Compound	Symmetry	Method	Remark	Result
titanium molybdenum nitride TiMo3N4	#187	PET-OMAD-S (machine-learned potential)	-	isotropic shear modulus μ (Hill approximation) 204.0 GPa; VRH-averaged elastic modulus E 503.9 GPa; elastic stiffness constant C11 553.0 GPa; elastic stiffness constant C12 181.2 GPa; elastic stiffness constant C13 181.3 GPa; elastic stiffness constant C33 669.5 GPa
intermetallic CdIrZn2	#119	r2SCAN-L	-	average volume per atom 15.5 Å³/atom
cadmium mercury zinc sulfide CdHg2Zn2S5	#160	HSE	-	calculated Eg (direct) 1.485 eV
intermetallic BaAuCd3	#107	GGA-PBEsol	without LO-TO splitting	highest phonon wavenumber at q = 0 (without LO–TO splitting) 135 cm⁻¹